First-principles data

When Mn2Fe3W(PO4)6 (R3) is calculated with r2SCAN+U, the bulk elastic modulus is 139 GPa.
We ran r2SCAN meta-GGA on CaTiTeO6 (P312) and found that its bulk elastic modulus is 111 GPa.
We ran r2SCAN meta-GGA on ScMn6GaGe5 (P-6m2) and found that its bulk elastic modulus is 131 GPa.
We ran r2SCAN meta-GGA on HfTi3N4 (Cmmm) and found that its bulk elastic modulus is 285 GPa.